{"formula": "zincblende BeTe", "xc": "PET-MAD-S 1.6+D3(BJ) (machine-learned potential)", "cell volume per atom [Å³ per atom]": 22.2}
{"formula": "rhombohedral Ti8C5", "sg": "R-3m", "case": "C-site P (P_C) (site 3 of 3), doped with 5% phosphorus", "xc": "GGA-PBE", "DOS near E_F (about ±0.4 eV) [states/eV per atom]": 0.516}
{"formula": "PdNiGeSi", "sg": "P21/m", "xc": "GGA-PBE", "DOS near E_F (about ±0.4 eV) [states/eV per atom]": 0.339}
{"formula": "hexagonal HfMoN2 (11-20)", "sg": "P-6m2", "case": "film thickness 8.8 Å", "xc": "PET-OMAD-S (machine-learned potential)", "γ_surf [J/m2]": 2.29}